compound	space group	case	theory	median free path (heat carriers) [nm]	median speed (heat carriers) [km/s]	median lifetime (heat carriers) [ps]
CaPdSeO6	P312	at 600 K	r2SCAN	17	3.4	5.3
CdMgSSe	R3m, rhombohedral	for T = 300 K	r2SCAN+rVV10	27	2.3	16